Task: estimate the r2SCAN+rVV10 result for hexagonal LaRbO2 (P63/mmc, no. 194).
Answer: net moment 0.00 μB per atom

Task: estimate the r2SCAN result for monoclinic AlCaSrSbO6 (Pc, no. 7).
Answer: net moment 0.00 μB per atom

Q: What does r2SCAN give for tetragonal MoCaBa2O6 (I4/m, no. 87)?
A: The net moment is 0.00 μB per atom.

Task: estimate the r2SCAN+rVV10 result for tetragonal Ca15KSb8 (P4mm, no. 99).
Answer: net moment 0.04 μB per atom

Q: What does r2SCAN give for orthorhombic Nb2Mg3O8 (Cmce, no. 64)?
A: The net moment is 0.00 μB per atom.

Task: estimate the r2SCAN result for monoclinic Na4Al3Ge3O14N (Cc, no. 9).
Answer: net moment 0.00 μB per atom

Q: What does r2SCAN give for trigonal SnZr3B5 (P-3m1, no. 164)?
A: The net moment is 0.00 μB per atom.

Task: estimate the r2SCAN+rVV10 result for monoclinic Li2H3IO6 (P21/m, no. 11).
Answer: net moment 0.00 μB per atom

Q: What does r2SCAN give for rhombohedral Co12Fe2Mn5 (R3, no. 146)?
A: The net moment is 2.30 μB per atom.

Task: estimate the PBEsol result for hexagonal CuScSb (P63mc, no. 186).
Answer: net moment 0.00 μB per atom

Q: What does r2SCAN give for tetragonal Pt9Cr2Mg (P4/mmm, no. 123)?
A: The net moment is 0.00 μB per atom.

Q: What does r2SCAN give for KBaHfNbO6 (F-43m)?
A: The net moment is 0.00 μB per atom.

Task: estimate the r2SCAN result for cubic Ni16Fe7B6 (F-43m, no. 216).
Answer: net moment 0.85 μB per atom

Task: estimate the r2SCAN result for NbW3C4 (P63/mmc).
Answer: net moment 0.00 μB per atom

Task: estimate the r2SCAN+rVV10 result for monoclinic ZnCdMgS3 (Cc, no. 9).
Answer: net moment 0.00 μB per atom

Task: estimate the r2SCAN result for tetragonal BiSr2 (I4/mmm, no. 139).
Answer: net moment 0.00 μB per atom

Task: estimate the PBEsol result for La2RuRhGe2 (P-4m2).
Answer: net moment 0.00 μB per atom

Q: What does r2SCAN give for triclinic Mo16RuZn5Li2O56 (P1, no. 1) (remark: the magnetic order is undecided)?
A: The net moment is 0.05 μB per atom.

Task: estimate the r2SCAN+U+rVV10 result for CuGa2Si4O12 (P21) (remark: the magnetic order is undecided).
Answer: net moment 0.05 μB per atom

Task: estimate the r2SCAN result for hexagonal Pb3La2Sr3 (P63/mcm, no. 193).
Answer: net moment 0.00 μB per atom

Task: estimate the r2SCAN+rVV10 result for monoclinic LaTl3O3 (C2/m, no. 12).
Answer: net moment 0.00 μB per atom

Q: What does r2SCAN give for orthorhombic Cu6La9Sr2BaN12 (Amm2, no. 38)?
A: The net moment is 0.00 μB per atom.

Task: estimate the HSE06 result for BeCo2O4 (Pnma).
Answer: net moment 0.00 μB per atom

Q: What does r2SCAN give for triclinic PtPb2Se2 (P1, no. 1)?
A: The net moment is 0.00 μB per atom.